DFT results

molecular O2 at an interstitial site in a-In2O3, sites beside voids, averaged by HSE06 (relaxed in HSE06) (remark: a learned potential made the glass; not checked against measurements, and a related check on crystals missed) -> effective correlation energy U 0.21 eV
hydroxylated monoclinic HfO2(-111), with 2.3 terminal OH and 2.3 bridging OH per nm², band of the bend of OH bonded to Hf (mixed with the torsion of OH bonded to Hf; the higher in wavenumber of 2 such; one mode per cell) at the reacting site after the step Mo(CO)6 → Mo(CO)5* + CO, 1.3 nm² cell by rev-vdW-DF2 (remark: such values missed their lab check in r2SCAN+rVV10; the product may have lower forms) -> harmonic wavenumber 759 cm-1
Y-doped layered hexagonal GaN (4.17% of cation sites, layers held flat), fully relaxed Ga46Y2N48 supercell, one special quasi-random structure by r2SCAN+rVV10 -> effective coordination number of Ga 3.5, mean bond length of Ga 1.944 Å, effective coordination number of Y 4.5, mean bond length of Y 2.209 Å, effective coordination number of N 3.5, mean bond length of N 1.949 Å
LaF3(0001), reaction La(acac)2* + F* + Hacac(g) → La(acac)3* + HF(g) at a top La atom (originally bonded to 9 F), 1.33 nm² cell by ωB97M-V//r2SCAN+rVV10 (remark: not checked against measurements; a state may be metastable) -> reaction energy of the ligand's uptake 0.28 eV